Crystal; Space group; System; Functional; Remark; Result
CaSmMgNbO₆; Pc, #7; -; DFT-HSE06; 4f levels left out; calculated band gap 5.39 eV
ordered Cd₀.₅Zn₀.₅Te₀.₂₅Se₀.₇₅; C2, #5; -; DFT-r2SCAN; -; calculated band gap 1.27 eV
TlSn₄Se₈; R3̄m, #166; -; r2SCAN+rVV10; -; "density 5.51 g/cm³; energy above competing phases 33 meV/atom; cohesive energy 3.33 eV/atom; states at Fermi level 0.24 per eV per atom"
Rb₂Mn₃Te₄; Ibam, #72; compare: mixture; DFT (LDA); -; "volume in LDA 28.28 Å³ per atom; formation energy in LDA -0.358 eV per atom; largest moment on an atom in LDA 3.61 μB"